Computed values

(110) face of GaP, otherwise bare, reaction H2(g) + Cl* → H* + HCl(g) (exchange with a surface group; the molecule's H atom bonds to the surface group's Cl atom, and the rest of the molecule stays on the surface) at a surface Ga atom, H on an adjacent P atom, 1.25 nm² surface cell / HSE06-D3(BJ)//r²SCAN+rVV10 (remark: its k-points omit Γ, so the gap may be too wide; the saddle covers only part of the step) / theoretical gap of the thin slab with its surface states (at the transition state): 2.41 eV
bare β-Ga2O3(010), etch step *OH + *OH → *O + H2O(g) (H2O forming from OH and a neighbouring OH; once the site has reacted with 2 HF), 1.37 nm² cell / HSE06-D3(BJ)//r²SCAN+rVV10 (remark: not checked against measurements; other bonds change too; the initial surface may have a lower form; the surface is metastable, as it has a lower form) / reaction energy (to the separated products, at the best site found): 2.48 eV
bare Ta(110), surface Ta atom (bonded to 10 Ta, and to C of the adsorbate; level with the adsorbate-free surface's top heavy atom) beside the adsorbed product of the step AlMe2* → AlMe* + Me* (earlier: AlMe3 monomer dissociates at its bond to Me), coverage 0.81 per nm² / PBEsol ΔSCF on r²SCAN+rVV10 geometries (remark: its lab check passed, but had no case like this; the product may have lower forms) / core-level Ta 4f7/2 binding energy (from the Fermi level, calibrated to one measured line): 21.91 eV / core-level Ta 4f7/2 binding-energy shift (relative to the substrate's own line): 0.34 eV
D0₂₃-ZrAl3(110) (Al-terminated) with an adlayer of Br atoms, 1.47 nm² of surface per periodic cell / optB88-vdW//rev-vdW-DF2 (remark: not checked against measurements) / mean formation energy per adsorbate (0.7 per nm², against Br2(g)): -2.40 eV / mean formation energy per adsorbate (2.7 per nm², against Br2(g)): -2.31 eV / mean formation energy per adsorbate (4.1 per nm², against Br2(g)): -2.21 eV / mean formation energy per adsorbate (5.4 per nm², against Br2(g)): -2.12 eV / mean formation energy per adsorbate (6.8 per nm², against Br2(g)): -2.04 eV / mean formation energy per adsorbate (8.2 per nm², against Br2(g)): -1.92 eV